Ti3NiAl3Si2 (P-62m)
functional: r²SCAN
unscreened Drude plasma energy: 2.84 eV
smallest eigenvalue of the unscreened plasma frequency tensor: 2.46 eV
energy of the lowest plasmon mode: 17.76 eV
αs (opaque sample): 46 %
luminous transmittance T_lum for a 10 nm thin film: 25 %
width of the hyperbolic region: 0.00 eV

Rh2In3 (Immm)
functional: r²SCAN
unscreened Drude plasma energy: 5.72 eV
smallest eigenvalue of the unscreened plasma frequency tensor: 4.47 eV
energy of the lowest plasmon mode: 13.22 eV
plasmonic quality factor −ε1/ε2 at 633 nm: 0.11
αs (opaque sample): 43 %
luminous transmittance T_lum for a 10 nm thin film: 40 %

Ca2Ru2Al (No. 71)
functional: r²SCAN
unscreened Drude plasma energy: 4.70 eV
smallest eigenvalue of the unscreened plasma frequency tensor: 2.12 eV
energy of the lowest plasmon mode: 7.89 eV
plasmonic quality factor −ε1/ε2 at 633 nm: 0.13
αs (opaque sample): 44 %
luminous transmittance T_lum for a 10 nm thin film: 29 %

β-gold monoselenide
functional: r²SCAN
unscreened Drude plasma energy: 1.69 eV
smallest eigenvalue of the unscreened plasma frequency tensor: 0.74 eV
energy of the lowest plasmon mode: 11.10 eV
αs (opaque sample): 65 %
luminous transmittance T_lum for a 10 nm thin film: 42 %
width of the hyperbolic region: 0.01 eV

Ru2GaB (Cmcm)
functional: r²SCAN
unscreened Drude plasma energy: 4.59 eV
smallest eigenvalue of the unscreened plasma frequency tensor: 3.18 eV
energy of the lowest plasmon mode: 22.54 eV
αs (opaque sample): 48 %
luminous transmittance T_lum for a 10 nm thin film: 22 %
width of the hyperbolic region: 0.06 eV

YPdAl3 (No. 11)
functional: r²SCAN
unscreened Drude plasma energy: 4.53 eV
smallest eigenvalue of the unscreened plasma frequency tensor: 3.07 eV
energy of the lowest plasmon mode: 15.01 eV
plasmonic quality factor −ε1/ε2 at 633 nm: 0.03
αs (opaque sample): 40 %
luminous transmittance T_lum for a 10 nm thin film: 23 %

LaMgAuZn (No. 216)
functional: r²SCAN
unscreened Drude plasma energy: 4.12 eV
energy of the lowest plasmon mode: 3.78 eV
energy width of the transparent range above the plasmon: 0.00 eV
plasmonic quality factor −ε1/ε2 at 633 nm: 1.1
αs (opaque sample): 36 %
luminous transmittance T_lum for a 10 nm thin film: 40 %

cubic Laves phase HfCr2
functional: r²SCAN
unscreened Drude plasma energy: 1.81 eV
αs (opaque sample): 40 %
luminous transmittance T_lum for a 10 nm thin film: 17 %
mean imaginary part of the interband dielectric function from 800 to 2500 nm: 47

Rh5Sb (No. 65)
functional: r²SCAN
unscreened Drude plasma energy: 4.23 eV
smallest eigenvalue of the unscreened plasma frequency tensor: 3.14 eV
energy of the lowest plasmon mode: 23.72 eV
plasmonic quality factor −ε1/ε2 at 633 nm: 0.44
αs (opaque sample): 29 %
luminous transmittance T_lum for a 10 nm thin film: 15 %

Y6Mg5Sb (No. 65)
functional: r²SCAN
unscreened Drude plasma energy: 2.38 eV
smallest eigenvalue of the unscreened plasma frequency tensor: 1.97 eV
energy of the lowest plasmon mode: 12.19 eV
plasmonic quality factor −ε1/ε2 at 633 nm: 0.22
αs (opaque sample): 44 %
luminous transmittance T_lum for a 10 nm thin film: 27 %

Ru5Pt (No. 38)
functional: r²SCAN
unscreened Drude plasma energy: 6.12 eV
smallest eigenvalue of the unscreened plasma frequency tensor: 4.80 eV
energy of the lowest plasmon mode: 10.55 eV
plasmonic quality factor −ε1/ε2 at 633 nm: 0.16
αs (opaque sample): 26 %
luminous transmittance T_lum for a 10 nm thin film: 7 %

Sc3RuAl3Sn2 (No. 189)
functional: r²SCAN
unscreened Drude plasma energy: 1.84 eV
energy of the lowest plasmon mode: 15.13 eV
αs (opaque sample): 50 %
luminous transmittance T_lum for a 10 nm thin film: 25 %
width of the hyperbolic region: 0.00 eV
mean imaginary part of the interband dielectric function from 800 to 2500 nm: 25